Calculated properties

formula & case & functional & remark & C_Q (e²qQ/h) of ¹⁷O [MHz] \\
\hline
a-InGaZnO$_4$ at a low density of 4.75 g/cm³ & O atom (bonded to 2 In and 2 Zn at 1.96 to 2.32 Å), defect-free, quenched sample 3 & HSE06 on r²SCAN geometries & such values missed their lab check; a learned potential made the glass & 2.48 \\